DFT results

Within r2SCAN meta-GGA, palladium silicide (P-62m) is found to have an average Bader charge of Pd of -0.38 e.